Within transition-state theory on r²SCAN+rVV10, the reaction [C2H5O]* + MoOCl4 → Cl* + [C2H5O]MoOCl3 at a full inhibitor layer of ethanol (bound by EtOH + OH* → C2H5O* + H2O; 3.4 per nm²), less one molecule per cell, on a-SiO$_2$ with a surface OH coverage of 4.1 per nm² (1.45 nm² supercell, gas pressure 10 Pa) (remark: not checked against measurements; one patch of a glass that a learned potential made; the slab has a lower form; with estimated vibrations) is found to have a log10 of the prefactor of the reaction from the adsorbed state in s⁻¹ (400 °C) of 13.2 and a log10 of the rate constant of the reaction from the adsorbed state in s⁻¹ (400 °C) of 2.6.
The reaction [C6H6N]* + Hf(MeCp)2Me(OMe) → Me* + [C6H6N]Hf(MeCp)2(OMe)* (Hf(MeCp)2Me(OMe) = methoxo(methyl)bis(methylcyclopentadienyl)hafnium) at a full inhibitor layer of aniline (bound by aniline → C6H6N* + ½ H2; 1.9 per nm²) on bare Ru(0001) (1.57 nm² cell, gas at 10 Pa) was studied in transition-state theory on r²SCAN+rVV10 (remark: not checked against measurements; with estimated vibrations), where its log10 of the prefactor of the reaction from the adsorbed state in s⁻¹ (250 °C) equals 10.5 and its log10 of the rate constant of the reaction from the adsorbed state in s⁻¹ (250 °C) equals 6.2.